crystal & symmetry & system & functional & remark & result \\
\hline
(112) Mn$_4$Pt$_2$Cu$_2$N surface & P4/mmm & - & r2SCAN & - & vacuum work function 4.79 eV \\
Ti$_2$GeO$_2$ & Pmmn & - & PBEsol & - & crystallographic density D$_x$ 5.82 g/cm^3; density of states at the Fermi level 0.39 per eV per atom \\
CuFeTeO5F & Pna21 & - & r2SCAN+U & - & maximum altermagnetic splitting ΔE$_{max}$ 0.11 eV; average AM spin splitting 0.018 eV; energy gain of the most stable altermagnetic configuration over the lowest non-altermagnetic one 0.5 meV per magnetic atom \\
CuTiS$_2$ & R3m & - & r2SCAN+rVV10 & the magnetic order is undecided & max. atomic moment 0.37 μ_B; μ$_{0M}$ 0.05 T; magnitude of the spin polarization at the Fermi level 13 %; min(E$_{non}$-FM) − E$_{FM}$ 1 meV per magnetic atom \\
Hf$_{25}$Te$_{52}$ & R$\bar{3}$ & - & rev-vdW-DF2 & - & crystallographic density D$_x$ 7.78 g/cm^3; E$_{compound}$ − E$_{competing}$ phases 33 meV per atom; density of states at the Fermi level 0.34 per eV per atom \\
GeNbO4 & P1 & no spin & r2SCAN & - & crystallographic density D$_x$ 4.84 g/cm^3; cohesive energy per atom 5.93 eV atom⁻¹ \\
Pt2CoAl & P4/mmm & - & r2SCAN & - & cell volume per atom 13.8 A^3/atom \\
ZnTa$_2$N$_4$ & Pnma & - & r2SCAN & - & ΔE$_f$ -0.92 eV atom⁻¹ \\